DFT results

Compound; Symmetry; Case; Method; Remark; eQV_zz/h (⁶⁷Zn) [MHz]; Voronoi atomic spin population ρ [electrons]
wurtzite zinc monoxide; P6_3mc, No. 186; N_O defect, charge 0, spin 1/2, about Cs symmetry, nucleus: Zn with 3 O at 1.96 to 1.98 Å and 1 N at 2.01 Å, 2.01 Å from the atom with the most spin; PBEsol on HSE06 geometries; its structure isn't quite that of the measured centre; -9.29; 0.043